The carbon-vacancy pair (C_S–V_S) in molybdenite (MoS2) (space group P6_3/mmc, hexagonal) (2H polytype, at the measured lattice, charge -1, Cs but nearly C3v symmetry, local vibrational mode: the 2nd highest of 3) was studied in DFT (PBEsol), where its harmonic wavenumber equals 707 cm-1.
The band of the Si-H stretch of SiH bonded to four Si (one mode per cell) at the reacting site before the step H* + H* → H2(g) (at an adatom and the nearest rest atom (Si-H and Ge-H)) on otherwise clean Si(111)-2×2 with adatoms (simulation cell of 1.5 nm²) was studied in rev-vdW-DF2, where its harmonic wavenumber equals 2045 cm-1.
An N atom (in N2, which has no bond to the surface; bonded to N; one of 2 alike) of reacted N2O (split into N2 (with no bond to the surface) and O (on Al)) on adsorbate-free Al(111) (surface concentration Γ = 0.91 nm⁻²) was studied in r2SCAN ΔSCF on r2SCAN+rVV10 geometries (remark: its lab check passed, but had no case like this; other products may be lower; a charge-transfer final state, so the main line may lie higher), where its core-level N 1s binding energy (from the Fermi level, calibrated to one measured line) equals 400.63 eV.
Within r2SCAN molecular dynamics, one impact of a neutral 25 eV Ar atom on rearranged form of amorphous Al2O3 with F (incident along the normal, aimed at a point 0.1 Å from the highest Al atom, on a line that passes 0.84 Å from F 1.3 Å above the top and 0.10 Å from Al at the top, slab at 0 K, depths below the host's highest atom, negative above it) (remark: one trajectory, not a mean; a learned potential made the glass) is found to have a gain in potential energy (at 63.4 fs) of 12.85 eV, a gain in potential energy (at 91.9 fs) of 14.12 eV, a gain in potential energy (at 120.9 fs) of 13.57 eV, a gain in potential energy (at 146 fs) of 13.04 eV, a gain in potential energy (at 173.7 fs) of 12.03 eV and a gain in potential energy (at 215.4 fs) of 10.38 eV.
An In atom (neighbours O at 2.06, 2.08, 2.11, 2.18 and 2.18 Å; nearest metal Zn at 3.24 Å; 2.16 Å from the defect) at an O vacancy (charge +2; the missing O was bonded to 2 In and 2 Ga; nearest metals In at 2.2 Å, Ga at 2.3 Å, Ga at 2.4 Å, In at 2.7 Å and Ga at 3.3 Å) in amorphous InGaZnO4 was studied in DFT (r2SCAN) (remark: not checked against measurements; a learned potential made the glass; without the cell's charged background, about 0.2 eV higher per unit of positive charge; with the core hole its sign may differ), where its initial-state In 1s binding-energy shift (relative to its element's mean in the defect-free film) equals 0.31 eV and its initial-state In 1s binding-energy shift (relative to the same atom without the defect) equals 0.60 eV.
A Ga atom (bonded to 4 O; 3.81 Å from the defect) at an O vacancy with one H 2.0 Å away (charge -1; as H on metal; the missing O was bonded to 3 Ga; the metals nearest to the vacant site are Ga at 1.2 Å, Ga at 1.5 Å, Ga at 2.9 Å, Ga at 3.3 Å and Ga at 3.5 Å) in amorphous ternary oxide containing gallium and zinc in a mole ratio of 5 to 1 was studied in DFT (r2SCAN) (remark: not checked against measurements; a learned potential made the glass; metals trap two of the electrons; includes a lasting rearrangement of the glass; without the cell's charged background, about 0.2 eV higher per unit of positive charge; with the core hole its sign may differ), where its initial-state Ga 1s binding-energy shift (relative to its element's mean in the defect-free film) equals -0.08 eV and its initial-state Ga 1s binding-energy shift (relative to the same atom without the defect) equals -0.43 eV.
Within rev-vdW-DF2, S_Ti defect at a depth of 2.8 Å in Si/Ti-terminated C54-TiSi2(131) (a < b < c setting, S relaxes off-site) (remark: this method missed its lab check on pure metals; metastable, as a structure with a displaced host atom lies lower) is found to have a substitution energy (S taken from gaseous H2S minus H2, Ti returned to solid Ti) of 3.37 eV and a segregation energy (from the like site 4.6 Å deep, negative if this site is favored) of 0.05 eV.
Within rev-vdW-DF2, HI* → H* + I* on PF3-precovered Rh(111) (3.0 PF3/nm²) (A = 1.01 nm²) (remark: this method missed its lab check on clean surfaces' barriers; any barrier to entering the layer is left out; the saddle is mainly another motion than the bond's breaking) is found to have an energy of the transition state relative to the gas-phase reactant of -0.84 eV.